Simulation summary

amorphous InGaZnO4 of low density (5.53 g/cm³), O atom (neighbours Ga at 1.86 Å (which has 4 O), In at 2.10 Å (5 O), In at 2.10 Å (4 O); 2.46 Å from the defect) at interstitial H (charge 0; as H on metal; nearest metals Zn at 1.8 Å, In at 2.2 Å, In at 3.0 Å, Zn at 3.1 Å and Zn at 3.3 Å) by LAK on r2SCAN geometries (remark: a learned potential made the glass; the structure isn't a minimum in HSE06; this form is never the stable one in HSE06) -> s-like net spin within the atom's PAW radius 0.003 electrons, p component of the local spin magnetization in the PAW sphere 0.047 electrons